Calculated properties

Calculations on AgCuZnGeS4 in No. 82 with DFT (PBEsol) (remark: without LO-TO splitting) yield a maximum zone-center phonon frequency (no LO-TO splitting) of 362 1/cm.